{"compound": "Bi2TeO6", "space_group": "P2_1/c, monoclinic", "system": "electron carriers", "method": "HSE06+SOC", "Seebeck coefficient at 900 K (doping 1e+18 per cm³) [μV/K]": -781, "Seebeck coefficient at 900 K (doping 1e+19 per cm³) [μV/K]": -582, "Seebeck coefficient at 900 K (doping 1e+20 per cm³) [μV/K]": -384, "Seebeck coefficient at 900 K (doping 1e+21 per cm³) [μV/K]": -183}